Within DLPNO-CCSD(T)/CBS//B3LYP-D4 plus ωB97M-V/SMD solvation, the reaction in which H2O2 in water oxidizes the gallium–phosphorus bond of the GaP model cluster Ga(OH)2(H2O)-PH2 (no further explicit waters, etchant at 1 mol/L, an alternative to the lowest path found, multistep oxidation) (remark: this method missed its lab check; the metal has fewer neighbors than in many solids, so may react far more easily than its film; the metal may hold too few waters; ωB97M-V's barriers on metals are below measured ones) is found to have an activation free energy at 25 °C (largest rise from the reactants or any earlier minimum) of 102.7 kJ mol⁻¹.
Ti–O bond cleavage in Ti(OH)2F-OTi(OH)3 (a cluster model of TiO2) by OH⁻ in aqueous solution (with 3 extra water molecules treated explicitly, 1 mol L⁻¹ etchant, via hydrolysis) was studied in PBE0-D3(BJ)/SMD//B3LYP-D4 (remark: this method missed its lab check; the metal has fewer neighbors than in many solids, so may react far more easily than its film; the metal may hold too few waters; ωB97M-V's barriers on metals are below measured ones; forms with a further bridge, which can be much lower, were left out), where its activation free energy at 25 °C (largest rise from the reactants or any earlier minimum) equals 26.3 kJ mol⁻¹ and its log10 of the pseudo-first-order Eyring rate constant per bond in s⁻¹ at 25 °C and 1 mol/L etchant equals 8.2.
H3PO4-mediated hydrolytic scission of the Si–O bond in aqueous SiF3-OTi(OH)3 (a molecular model of titanium silicate) (associative pathway, 3 additional explicit waters, etchant concentration 1 mol/L) was studied in LC-ωPBE-D3(BJ)/SMD//B3LYP-D4 (remark: this method missed its lab check; the metal has fewer neighbors than in many solids, so may react far more easily than its film; the metal may hold too few waters; forms with a further bridge, which can be much lower, were left out), where its largest free energy barrier at 25 °C measured from the reactants or any preceding on- or off-pathway minimum equals 50.8 kJ mol⁻¹ and its log10 of the pseudo-first-order Eyring rate constant per bond in s⁻¹ at 25 °C and 1 mol/L etchant equals 3.9.
Within PBE0-D3(BJ)/SMD//B3LYP-D4, the aqueous cleavage of the Si-Ge bond of Si(OH)2F-GeH3 (a cluster model of SiGe) by HF (3 further explicit waters, etchant at 1 mol/L, associative path) (remark: this method missed its lab check; ωB97M-V's barriers for Ge and SiGe are far above those from measured etch rates) is found to have an activation free energy at 25 °C (largest rise from the reactants or any earlier minimum) of 63.7 kJ mol⁻¹ and a log10 of the pseudo-first-order Eyring rate constant per bond in s⁻¹ at 25 °C and 1 mol/L etchant of 1.6.
Within ωB97M-V/SMD//B3LYP-D4, Si–O bond cleavage in Si(OSiH3)F2-OSiH3 (a cluster model of SiO2) by HF2⁻ in aqueous solution (associative pathway, 4 additional explicit waters, etchant concentration 1 mol/L) (remark: this method missed its lab check; rough, as its top isn't a saddle) is found to have an activation free energy at 25 °C (largest rise from the reactants or any earlier minimum) of 26.5 kJ mol⁻¹ and a log10 of the pseudo-first-order Eyring rate constant per bond in s⁻¹ at 25 °C and 1 mol/L etchant of 8.1.
the aqueous hydrolysis of the germanium model compound Ge(GeH3)(OH)2-GeH3 at the Ge-Ge bond (in neat water with 6 additional explicit waters, direct route without adduct formation) was studied in PBE0-D3(BJ)/SMD//B3LYP-D4 (remark: this method missed its lab check; ωB97M-V's barriers for Ge and SiGe are far above those from measured etch rates), where its activation free energy at 25 °C (largest rise from the reactants or any earlier minimum) equals 122.9 kJ mol⁻¹ and its log10 of the Eyring rate constant per bond (s⁻¹) in pure water at 25 °C equals -8.7.
the aqueous cleavage of the Ge-O bond of Ge(GeH3)(OH)2-OGeH3 (a cluster model of germanium's native oxide) by acid hydrolysis with H3O⁺ (associative pathway, 3 additional explicit waters, etchant concentration 1 mol/L) was studied in PBE0-D3(BJ)/SMD//B3LYP-D4 (remark: this method missed its lab check; probably too high, as the hydronium must stay beside the bond), where its activation free energy at 25 °C (largest rise from the reactants or any earlier minimum) equals 43.6 kJ mol⁻¹ and its log10 of the pseudo-first-order Eyring rate constant per bond in s⁻¹ at 25 °C and 1 mol/L etchant equals 5.2.
Within ωB97M-V/C-PCM//B3LYP-D4, aqueous H2O2/F⁻ oxidation of the Si-H bond of SiF3-H (3 more explicit waters, c(etchant) = 1 mol/L, etchant preassembled, oxidation in multiple steps) (remark: this method missed its lab check) is found to have a largest free energy barrier at 25 °C measured from the reactants or any preceding on- or off-pathway minimum of 73.6 kJ mol⁻¹ and a log10 of the reaction rate per bond in 1/s from the Eyring equation at 25 °C with the preassociated etchant complex at 1 M of -0.1.
Within LC-ωPBE-D3(BJ)/SMD//B3LYP-D4, water-induced Si–Ge bond scission in aqueous Si(GeH3)(OH)2-GeH3 (a molecular model of SiGe) (pure water, 2 explicit water molecules added, via the associative pathway) (remark: this method missed its lab check; ωB97M-V's barriers for Ge and SiGe are far above those from measured etch rates) is found to have an activation free energy at 25 °C (largest rise from the reactants or any earlier minimum) of 90.9 kJ mol⁻¹ and a log10 of the Eyring rate constant per bond (s⁻¹) in pure water at 25 °C of -3.1.
Within r2SCAN-D4/SMD//B3LYP-D4, the Si-O bond-breaking step in wet etching of low-k SiCOH (modeled by the Si(CH3)(OH)2-OSiH3 cluster) by aqueous HF2⁻ (no further explicit waters, etchant at 1 mol/L, associative path) (remark: this method missed its lab check; with so few waters the barrier may be far off) is found to have an activation free energy at 25 °C (largest rise from the reactants or any earlier minimum) of 49.2 kJ mol⁻¹ and a log10 of the pseudo-first-order Eyring rate constant per bond in s⁻¹ at 25 °C and 1 mol/L etchant of 4.2.
Within DLPNO-CCSD(T)/CBS//B3LYP-D4 plus ωB97M-V/SMD solvation, Si–Si bond oxidation in SiH(SiH3)2-SiH3 (Si cluster model) by aqueous HO2⁻ (2 extra explicit H2O, [etchant] = 1 M, multistep oxidation pathway) (remark: this method missed its lab check) is found to have an activation free energy at 25 °C (largest rise from the reactants or any earlier minimum) of 47.5 kJ mol⁻¹ and a log10 of the pseudo-first-order Eyring rate constant per bond in s⁻¹ at 25 °C and 1 mol/L etchant of 4.5.
the aqueous cleavage of the Si-O bond of Si(CH2Cl)(CH3)2-OSiH3 (a cluster model of a silylated oxide or low-k film) by acid hydrolysis with H3O⁺ (1 M etchant, +3 explicit H2O, direct reaction, no adduct formed) was studied in ωB97M-V/C-PCM//B3LYP-D4 (remark: this method missed its lab check; probably too high, as the hydronium must stay beside the bond), where its activation free energy at 25 °C (largest rise from the reactants or any earlier minimum) equals 102.8 kJ mol⁻¹ and its log10 of the pseudo-first-order Eyring rate constant per bond in s⁻¹ at 25 °C and 1 mol/L etchant equals -5.2.
the aqueous cleavage of the Sn-O bond of Sn(OH)3-OSn(OH)2CH3 (a cluster model of a tin-oxo resist) by F⁻ (3 addl. explicit H2O, 1 M etchant, alt. path (not lowest found), ligand association at the metal first) was studied in ωB97M-V/C-PCM//B3LYP-D4 (remark: this method missed its lab check; the metal has fewer neighbors than in many solids, so may react far more easily than its film; the metal may hold too few waters; ωB97M-V's barriers on metals are below measured ones; forms with a further bridge, which can be much lower, were left out), where its activation free energy at 25 °C (largest rise from the reactants or any earlier minimum) equals 57.8 kJ mol⁻¹.
Within PBE0-D3(BJ)/SMD//B3LYP-D4, the Si-O bond-breaking step in wet etching of low-k SiCOH (modeled by the Si(CH3)(OH)2-OSi(OH)3 cluster) by aqueous H2PO4⁻ (associative pathway, 3 additional explicit waters, etchant concentration 1 mol/L) (remark: this method missed its lab check) is found to have an activation free energy at 25 °C (largest rise from the reactants or any earlier minimum) of 86.5 kJ mol⁻¹ and a log10 of the pseudo-first-order Eyring rate constant per bond in s⁻¹ at 25 °C and 1 mol/L etchant of -2.4.
Within LC-ωPBE-D3(BJ)/SMD//B3LYP-D4, the reaction of HCl with YF2(H2O)–OY(OH)2(H2O) (model compound for Y2O3) that cleaves the Y–O linkage in aqueous solution (3 additional explicit water molecules, 1 M preassociated etchant, incoming ligand binds to the metal first) (remark: this method missed its lab check; the metal has fewer neighbors than in many solids, so may react far more easily than its film; the metal may hold too few waters; ωB97M-V's barriers on metals are below measured ones; forms with a further bridge, which can be much lower, were left out) is found to have an activation free energy at 25 °C (largest rise from the reactants or any earlier minimum) of 40.2 kJ mol⁻¹ and a log10 of the reaction rate per bond in 1/s from the Eyring equation at 25 °C with the preassociated etchant complex at 1 M of 5.7.
the aqueous oxidation of the Ge-H bond of Ge(GeH3)3-H (a cluster model of germanium) by ClO⁻ (3 further explicit waters, etchant at 1 mol/L, one-step oxidation) was studied in ωB97M-V/C-PCM//B3LYP-D4 (remark: this method missed its lab check; B3LYP-D4 and ωB97M-V disagree, so the saddle may be misplaced; only the oxidant's O transfer was searched, and its Cl transfer may be much faster; ωB97M-V's barriers for Ge and SiGe are far above those from measured etch rates), where its activation free energy at 25 °C (largest rise from the reactants or any earlier minimum) equals 115.6 kJ mol⁻¹ and its log10 of the pseudo-first-order Eyring rate constant per bond in s⁻¹ at 25 °C and 1 mol/L etchant equals -7.5.